First-principles data

1. Co5O8 (No. 216): r2SCAN volume 9.7 A^3/atom
2. MnCo (No. 221), transition: Curie: PBE linear response paramagnetic Curie temperature θp from linear-response theory 693 K, linear-response magnon bandwidth W 529 meV
3. La6C2Cl7 (No. 12): r²SCAN+rVV10 theoretical E_gap 0.00 eV
4. Ca2Ni2O5 (No. 55): r²SCAN+U volume 11.1 A^3/atom
5. CaAl12O19 (P63/mmc): HSE06 formation energy -3.15 eV/atom [experiment: formation enthalpy -10700 kJ/mol (hibonite, 298 K)]
6. ordered CoIn0.2Ga0.8 (No. 123): r2SCAN maximum local magnetic moment 1.30 Bohr magnetons, magnetization 0.00 T, absolute spin polarisation at the Fermi level 4 %
7. BaYCo4P4 (No. 123): PBEsol+DMFT at 600 K with a fixed double counting spectral weight on magnetic ions normalised to the total at the poorer edge of the DMFT energy gap, assigned 0 if there is no gap or a broad band sets it 0.0 %
8. HgGaCl4 (No. 2): PBE+D3 formation energy -1.04 eV/atom
9. Fe2O(PO4) (No. 15), transition: Néel: r²SCAN+U fit to orders paramagnetic Curie temperature θp by total-energy mapping of magnetic orders 138 K
10. Pb2GaCl7 (No. 157): HSE06 theoretical lowest direct bandgap 4.40 eV
11. Mn7SiO12 (P42/nmc): r²SCAN+U maximum local magnetic moment 4.35 Bohr magnetons, magnetization 1.61 T, FM stabilisation energy against the most favourable competing order 19 meV per magnetic atom
12. hexagonal K3Bi (P63/mmc): r²SCAN+rVV10 crystallographic density Dx 3.07 g/cm^3, energy relative to competing phases -112 meV atom⁻¹, cohesive energy 1.84 eV/atom [experiment: density 2.98 g/cm³ (hexagonal, calculated density)]
13. Na2TcI6 (No. 148): r²SCAN+rVV10 formation energy -0.77 eV/atom
14. CaV2O6 (C2/m): r²SCAN+U crystallographic density Dx 3.10 g/cm^3, energy relative to competing phases -15 meV atom⁻¹
15. NbI2Cl (No. 2): r²SCAN+D4 net spin moment 0.00 Bohr magnetons per atom
16. CsZn2AlTe4 (Ama2): PBE theoretical E_gap 1.54 eV
17. InGa2AlSb4 (I-4): r2SCAN volume 30.5 A^3/atom
18. WSeS (tungsten sulfoselenide) (No. 164): rev-vdW-DF2 net spin moment 0.00 Bohr magnetons per atom
19. GdCu4In (No. 216): r²SCAN+rVV10 volume 15.4 A^3/atom
20. Mn2VO5 (No. 15), element: Mn: PBEsol+U+V average U value from linear response theory 7.38 eV, metal–ligand Hubbard ⟨V⟩ (LR) 1.18 eV, d-orbital contribution to the valence band maximum from PBEsol+U+V 26 %
21. ScInO3 (R-3): r2SCAN smallest direct gap of the r2SCAN band structure underlying the model 4.09 eV
22. CoWI5 (No. 40): r²SCAN+U+rVV10 net spin moment 0.00 Bohr magnetons per atom
23. MgSnO3 (magnesium metastannate) (No. 161): PBE bulk modulus B0 152 GPa
24. Ba2Fe3O7 (No. 160): r²SCAN+U formation energy -2.12 eV/atom
25. ZrFe4As2 (No. 136), double counting: fixed, kelvin: 600: PBEsol+DMFT at 600 K with a fixed double counting, paramagnetic Eg (DMFT, paramagnetic) 0.0 eV, mass renormalisation factor within DMFT 2.0, Sommerfeld coefficient γ per formula unit from DMFT 54.2 mJ/(mol K²), maximum single-axis long-lived local moment of the paramagnetic phase from DMFT 0.8 Bohr magnetons, maximum DMFT instantaneous local moment √⟨m_z²⟩ 1.94 Bohr magnetons
26. Ag3Sb (No. 63): PBEsol crystallographic density Dx 9.63 g/cm^3, DOS(EF) 0.35 per eV per atom [experiment: Ag3Sb (dyscrasite, Pmm2): density 9.75 g/cm³ (X-ray density from cell)]
27. IrZn (No. 166): r2SCAN volume 13.8 A^3/atom
28. KNaCaSn (F-43m): HSE06 theoretical E_gap 1.10 eV
29. LiSc2SbO6 (No. 31): r2SCAN formation energy -2.86 eV/atom
30. BiCdO2I (No. 12): r²SCAN+rVV10 formation energy -1.18 eV/atom
31. KThTa2N5 (No. 123): r2SCAN volume 14.2 A^3/atom
32. KCr3S5 (C2/m): r2SCAN (remark: the magnetic order is undecided) net spin moment 0.00 Bohr magnetons per atom